Calculated properties

Within r2SCANh+SOC, AgAlSeS [I2$_{1}$2$_{1}$2$_{1}$] is found to have a computed band gap of 2.7 eV.